Simulation summary

* tetragonal rutile O2Sn, pair made of substitutional Al on the Sn site and substitutional Nb on the Sn site (Al_{Sn}–Nb_{Sn}), charge +1, spin 1/2, about Cs symmetry, nucleus: Nb with 6 O at 1.89 to 2.08 Å, part of the defect, 4.69 Å from the atom with the most spin: DFT-HSE06 (remark: not checked against measurements) ⁹³Nb quadrupole coupling constant e²Qq/h -64.4 MHz, quadrupole asymmetry parameter 0.81